Simulation summary

| formula | symmetry | case | theory | remark | result |
|---|---|---|---|---|---|
| SnO2 | Pbca | +1.5% biaxial strain in the (001) plane | HSE06 | doubtful: the result may have an error that comes from the set-up or the analysis | longest distance from O to its first shell of neighbours 2.574 Å |
| CoPt3Si8 | Cmmm | - | PBEsol | - | bulk modulus 174 GPa |
| ordered Mg0.8Zn0.2O | #166 | - | PBEsol | without LO-TO splitting | top optical phonon 666 cm-1 |
| InGaAl4N3P3 | Cm | - | SevenNet-l3i5 (machine-learned potential) | - | volume 15.9 Å³/atom |
| Li4AgBr5 | #160 | - | HSE06 | - | computed smallest direct gap 3.827 eV |
| BeGeN2 | I-42d | - | LAK | - | mean electron mass 0.39 m_e |
| YPt2Cu | #123 | - | N12 | - | volume 16.5 Å³/atom |
| SrTi2N3 | #71 | - | MACE-MPA-0 (machine-learned potential) | - | bulk modulus 134 GPa |